rhombohedral LaAlO3 (R-3c), Ru migration by the interstitial mechanism, path: the lowest for long-range travel, charge +1 | HSE06 (remark: rough, as the host's stress is far from linear; a rival form or path lies close; an unconfirmed saddle; depends on the cell's size; not checked against measurements) | pressure derivative of the migration barrier, dE_m/dP 4.8 Å^3
anatase (titanium dioxide), Ar diffusing interstitially, path: the lowest for long-range travel, charge 0 | r2SCAN (remark: a rival form or path lies close; not checked against measurements) | pressure derivative of the migration barrier, dE_m/dP 6.6 Å^3 | dE_m/dε for in-plane biaxial strain, (001) plane (ε > 0 in tension) 35 meV/% | min. dE_m/dε over orientations (uniaxial stress ∥ [100], tensile ε > 0) -122 meV/% | max. dE_m/dε over orientations (uniaxial stress ∥ [100], tensile ε > 0) 150 meV/%
wurtzite zinc oxide (P6<sub>3</sub>mc), Pt diffusing interstitially, path: the lowest for long-range travel within one plane, charge +1 | r2SCAN (remark: a rival form or path lies close; not checked against measurements) | pressure derivative of the migration barrier, dE_m/dP -0.8 Å^3
face-centered cubic gold, vacancy-assisted diffusion of substitutional Zn on Au sites, path: the lowest for long-range travel | PBEsol (remark: a rival form or path lies close; this method missed its lab check) | pressure derivative of the migration barrier, dE_m/dP 2.1 Å^3 | strain derivative of the migration barrier for biaxial strain in the (111) plane (tensile positive), minimum over orientations -29 meV/% | rate of change of the diffusion barrier with equibiaxial tensile strain in the (111) plane, highest value over orientations 13 meV/% | min. dE_m/dε over orientations (uniaxial stress ∥ [100], tensile ε > 0) -43 meV/% | max. dE_m/dε over orientations (uniaxial stress ∥ [100], tensile ε > 0) 19 meV/%
cubic scandium oxide (Ia-3), C diffusing interstitially, path: the lowest for long-range travel, charge -2 | HSE06 (remark: a rival form or path lies close; not checked against measurements) | pressure derivative of the migration barrier, dE_m/dP -1.7 Å^3 | strain derivative of the migration barrier for biaxial strain in the (001) plane (tensile positive), minimum over orientations 9 meV/% | rate of change of the diffusion barrier with equibiaxial tensile strain in the (001) plane, highest value over orientations 38 meV/% | min. dE_m/dε over orientations (uniaxial stress ∥ [110], tensile ε > 0) -130 meV/% | max. dE_m/dε over orientations (uniaxial stress ∥ [110], tensile ε > 0) 145 meV/%